Computed values

Q: What does r²SCAN give for rhombohedral AlNi$_6$Mo$_4$Si [R$\bar{3}$m, No. 166]?
A: The average formation energy E$_f$ for a vacancy set is 2.26 eV.